First-principles data

[r²SCAN-L] LaAu2Zn2 (space group I4/mmm), neutral Au vacancy, 25-atom cell, from the pure elements (remark: doubtful: it includes the strain energy of another functional's geometry): formation energy = 1.3 eV
[DFT (PBEsol)] tetragonal Al4HfNi2Zn (space group I4/mmm, no. 139), neutral Ni(Zn) center, 32-atom supercell, referenced to the pure elements: formation energy = 0.3 eV